Simulation summary

* trigonal magnesium zirconium tantalum nitride (MgZrTa₂N₄) in P-3m1: r²SCAN volume 10.8 Å³/atom
* SnGe15Si8 in P-42m: r²SCAN volume 22.2 Å³/atom
* (H3O)PbFe5(HSO4)6(SO4)6 in P1: r²SCAN+U+rVV10 volume 12.0 Å³/atom
* monoclinic magnesium cadmium oxide (Mg₅CdO₆) in C2/m: r²SCAN volume 10.0 Å³/atom
* triclinic In₁₅GeIrSi₇O₄₀ in P1: r²SCANh volume 14.1 Å³/atom
* monoclinic sodium hafnium molybdenum oxide (Na₂HfMoO₆) in P2₁/c: r²SCAN volume 11.8 Å³/atom
* monoclinic Ta₄Ir₅Ga intermetallic in C2/m: r²SCAN volume 15.5 Å³/atom
* VMo in Pm-3m: r²SCAN volume 14.3 Å³/atom
* tetragonal NbZnGa₂ intermetallic in I4/mmm: revTPSS volume 15.3 Å³/atom
* monoclinic silver vanadium oxide (Ag₁₁V₁₂O₃₆) in C2: r²SCAN+U volume 14.5 Å³/atom
* Li4Ag19GaBr24 in P3m1: r²SCAN+D4 volume 28.1 Å³/atom
* rhombohedral lutetium indium titanium nitride (Lu₁₅In₄TiN₂₀) in R3m: r²SCAN volume 12.9 Å³/atom
* cubic SnB₃O₆ in Pa-3: GGA-PBEsol volume 15.1 Å³/atom
* 2H-molybdenum diselenide in P6₃/mmc: r²SCAN+rVV10 volume 21.0 Å³/atom
* rhombohedral tantalum carbide (Ta₃C₂) in R3m: r²SCAN volume 12.8 Å³/atom
* GdYFeSc3O6(O2)3 in P1: r²SCAN volume 11.3 Å³/atom
* tetragonal CsAl₇O₂N₆ in I-4m2: r²SCAN+rVV10 volume 11.6 Å³/atom
* Na23AuSi12O36 in P1: HSE06 volume 13.1 Å³/atom
* orthorhombic calcium iron boride (CaFeB₄) in Pbam: r²SCAN volume 9.4 Å³/atom
* tetragonal cesium tantalum sulfide (CsTa₆₈S₈) in P4/mmm: r²SCAN volume 19.4 Å³/atom
* tetragonal rubidium calcium chloride (Rb₃Ca₂Cl₇) in I4/mmm: r²SCAN+rVV10 volume 31.5 Å³/atom
* Ba4P2S in I-42d: r²SCAN+rVV10 volume 32.4 Å³/atom
* orthorhombic Si₂H₂S₃ in Pnma: HSE06+D3 volume 17.9 Å³/atom
* hexagonal scandium gallium nitride (Sc₄GaN₃) in P6₃/mmc: r²SCAN volume 13.5 Å³/atom